SrAu₂SiSe₄ (No. 23)
functional: r²SCAN+rVV10
formation enthalpy: -0.78 eV atom⁻¹

CsPd₂Se₃ (No. 166)
functional: r²SCAN+rVV10
low-frequency dielectric constant: 12.0

NbOCl₃·H₂O (No. 4)
functional: r2SCAN
volume: 19.8 Å3/atom

ordered K₀.₇₅Li₀.₂₅I (No. 160)
functional: r2SCAN
ε∞: 2.75

Zr3C (P63/mmc)
functional: PBEsol
crystal density: 6.53 g/cm3
DOS at the Fermi level: 0.46 per eV per atom

AlRhTa₂O₈ (No. 44)
functional: a learned potential, quasi-harmonic to first order, on a structure that the potential relaxed and DFT didn't
mean linear thermal expansivity at 300 K calculated with a machine-learned force field (MLFF): 3.6 ×10⁻⁶ K⁻¹
average coefficient of linear thermal expansion between 300 and 1000 K from a machine-learned interatomic potential: 4.9 ×10⁻⁶ K⁻¹
mean Grüneisen constant at 300 K using a machine-learned force field: 0.93
MLIP-predicted isochoric thermal pressure coefficient at 300 K: 2.56 MPa/K
a-axis CTE at 300 K (MLIP): 3.1 ×10⁻⁶ K⁻¹
MLIP-predicted axial thermal expansion coefficient αb at 300 K: 2.1 ×10⁻⁶ K⁻¹

ZnInGaSe₄ (No. 82)
functional: r2SCAN
low-frequency dielectric constant: 10.1

CaMg₄Tl₂Ge (No. 123)
functional: a learned potential, which relaxed it where DFT didn't
V (MLIP-relaxed): 24.32 Å3/atom
formation energy (MLIP relaxation, no DFT): -0.263 eV atom⁻¹
MLIP E_hull (MLIP-relaxed structure): 42 meV per atom

ordered Ba₀.₅Ca₀.₅CO₃ (No. 155)
functional: r2SCAN
theoretical min. direct gap: 5.09 eV

CuZrN2 (P63/mmc)
functional: r2SCAN
highest magnetic moment on any atom: 0.31 Bohr magnetons
saturation magnetic polarisation Js: 0.19 T
absolute DOS spin polarization at EF: 58 %
magnetic energy difference ΔE = E_other − EFM (lowest-energy other order): 12 meV per magnetic atom

CsScO₂ (No. 122)
functional: PBEsol, for one domain at 0 K
abs(d33): 0.0 pC/N

Cs₃Na₂TaO₅ (No. 9)
functional: r2SCAN
crystal density: 5.09 g/cm3
E_hull (compound itself excluded from the hull): 84 meV per atom
cohesion energy: 4.45 eV atom⁻¹

CsAuZn (No. 129)
functional: PBEsol
smallest principal value of the phonon-limited resistivity tensor at 300 K: 25.58 μΩ cm
ρ_max/ρ_min over crystal directions: 8.51
resistivity of a square wire of width 8 nm at 300 K: 45.6 μΩ cm

rhombohedral PbZrO₃ (No. 160)
functional: r2SCAN
remark: without LO-TO splitting
maximum zone-center phonon frequency (no LO-TO splitting): 560 1/cm

SnO₂ (No. 87)
functional: r2SCAN
net magnetization: 0.00 μ_B/atom

LuAgPo₂ (No. 156)
functional: r²SCAN with spin-orbit coupling
fraction of the CBM spin texture along a single axis (r2SCAN): 50 %
conduction-band-edge spin splitting calculated with r²SCAN: 35 meV
VB-edge spin splitting Δv from r2SCAN: 1 meV
CBM k-linear spin-splitting strength (r2SCAN+SOC): 2.20 eV Å
linear spin-splitting coefficient at the valence band maximum (r2SCAN): 0.05 eV Å

RbYZnS3 (Cmcm)
functional: r²SCAN+rVV10
volume: 25.2 Å3/atom

Ba₃I₅Cl (No. 38)
functional: r²SCAN+rVV10
crystal density: 5.11 g/cm3
E_hull (compound itself excluded from the hull): 7 meV per atom
cohesion energy: 3.96 eV atom⁻¹

TaPt₆Sb (No. 11)
functional: r2SCAN
net magnetization: 0.00 μ_B/atom

Na₂LiP (No. 63)
functional: r²SCAN+rVV10 with independent particles and r²SCAN+rVV10's gap, where absorption reaches 1 per μm
remark: by direct transitions alone, 0.27 eV above the indirect gap
threshold energy hν for an absorption coefficient of 1 per micron: 1.55 eV

NaCuS (Cmcm)
functional: r²SCAN+rVV10
crystal density: 3.11 g/cm3
E_hull (compound itself excluded from the hull): 96 meV per atom
cohesion energy: 3.49 eV atom⁻¹

Li₂SrHfF₈ (No. 82), temperature: 300
functional: Boltzmann equation in r²SCAN
κl,avg at T = 300 K (r²SCAN): 2.5 W m⁻¹ K⁻¹
r2SCAN BTE phonon thermal conductivity κph in the direction of poorest heat conduction at 300 K: 2.45 W m⁻¹ K⁻¹
r2SCAN Boltzmann-transport lattice thermal conductivity anisotropy (highest/lowest direction) at 300 K: 1.03
r2SCAN Boltzmann-equation mean phonon linewidth relative to frequency at 300 K: 3.1 %
proportion of κL due to wave-like phonon tunnelling at 300 K (Boltzmann equation, r2SCAN): 16 %

LuSc₅Rh₄ (No. 123)
functional: r2SCAN
crystal density: 7.20 g/cm3
E_hull (compound itself excluded from the hull): 51 meV per atom
cohesion energy: 5.44 eV atom⁻¹
DOS at the Fermi level: 0.66 per eV per atom

LiH (No. 194)
functional: r2SCAN
formation enthalpy: -0.45 eV atom⁻¹
measured: LiH (fcc, Fm-3m): formation enthalpy -90.5 kJ/mol, or -0.469 eV/atom